First-principles data

Q: What does DD-r2SCAN give for Au on Si's site in alpha-quartz SiO2 (P3221) (in its lowest form at each charge) (remark: depends on the cell's size; not checked against measurements)?
A: The linear pressure coefficient of ε(0/-1) − E_VBM is 86 meV/GPa and the pressure coefficient of the depth of the (0/-1) charge transition level below the conduction band edge is 43 meV/GPa.

Q: What does HSE06 give for Sc on Al's site in rhombohedral LaAlO3 (R-3c) (in its lowest form at each charge) (remark: rough, as the host's stress is far from linear; not checked against measurements)?
A: The linear pressure coefficient of ε(+1/0) − E_VBM is -5 meV/GPa and the pressure coefficient of the depth of the (+1/0) charge transition level below the conduction band edge is -4 meV/GPa.